Within r²SCAN + transition-state theory with r²SCAN vibrations, Ru2Si in Pnma (off-stoichiometric, +0.2 at.% Ru) (remark: this method missed its lab check on diffusion in compounds; a lower path may exist) is found to have a Arrhenius activation energy at 300 °C of the net-transport (not tracer) diffusivity of Ru (along c) of 3.58 eV, a log10 of the net-transport (not tracer) diffusivity of Ru in cm²/s at 100 °C (along c) of -48.1, a log10 of the net-transport (not tracer) diffusivity of Ru in cm²/s at 300 °C (along c) of -31.2, a log10 of the net-transport (not tracer) diffusivity of Ru in cm²/s at 400 °C (along c) of -26.6, a prefactor of the net-transport (not tracer) diffusivity of Ru (along c) of 2 cm²/s and an activation volume of the net-transport (not tracer) diffusivity of Ru (along c) of 1.02 atomic volumes. RuSi in Pm-3m (stoichiometric crystal) was studied in r²SCAN + transition-state theory with r²SCAN vibrations (remark: this method missed its lab check on diffusion in compounds; a lower path may exist), where its Arrhenius activation energy at 300 °C of the net-transport (not tracer) diffusivity of Ru equals 3.82 eV, its log10 of the net-transport (not tracer) diffusivity of Ru in cm²/s at 100 °C equals -50.6, its log10 of the net-transport (not tracer) diffusivity of Ru in cm²/s at 300 °C equals -32.6, its log10 of the net-transport (not tracer) diffusivity of Ru in cm²/s at 400 °C equals -27.6, its prefactor of the net-transport (not tracer) diffusivity of Ru equals 9 cm²/s and its activation volume of the net-transport (not tracer) diffusivity of Ru equals 1.31 atomic volumes. Ru2Al3 in I4/mmm (0.2 at.% excess Ru) was studied in r²SCAN + transition-state theory with r²SCAN vibrations (remark: this method missed its lab check on diffusion in compounds; uses lower magnetic states in which it wasn't relaxed; a lower path may exist), where its Arrhenius activation energy at 300 °C of the net-transport (not tracer) diffusivity of Ru (in the basal plane) equals 2.36 eV, its log10 of the net-transport (not tracer) diffusivity of Ru in cm²/s at 100 °C (in the basal plane) equals -35.7, its log10 of the net-transport (not tracer) diffusivity of Ru in cm²/s at 300 °C (in the basal plane) equals -24.5, its log10 of the net-transport (not tracer) diffusivity of Ru in cm²/s at 400 °C (in the basal plane) equals -21.4, its prefactor of the net-transport (not tracer) diffusivity of Ru (in the basal plane) equals 0.0002 cm²/s and its activation volume of the net-transport (not tracer) diffusivity of Ru (in the basal plane) equals 0.45 atomic volumes. RuAl in Pm-3m (stoichiometric crystal) was studied in RPBE + transition-state theory with r²SCAN vibrations (remark: the same calculation in r2SCAN missed its lab check on diffusion in compounds; uses lower magnetic states in which it wasn't relaxed; a lower path may exist), where its Arrhenius activation energy at 300 °C of the net-transport (not tracer) diffusivity of Ru equals 3.37 eV, its log10 of the net-transport (not tracer) diffusivity of Ru in cm²/s at 100 °C equals -47.0, its log10 of the net-transport (not tracer) diffusivity of Ru in cm²/s at 300 °C equals -31.1 and its log10 of the net-transport (not tracer) diffusivity of Ru in cm²/s at 400 °C equals -26.7.